| formula | symmetry | case | functional | me* [m_0] |
|---|---|---|---|---|
| trigonal Ga₂InP₃ | P3m1 | (0001) biaxial strain, ε = -0.75% | r2SCAN | 0.12 |